MACE-MPA-0 (machine-learned potential) predicts that RuNiAl2 (P4/mmm) (-0.8% (001) biaxial strain) has a volume of 12.8 Å^3/atom.
SCAN gives a free-standing 2D crystal of MoSTe (both in-plane lattice constants changed by +3%) (remark: doubtful) an E_vac − E_VBM of 4.45 eV.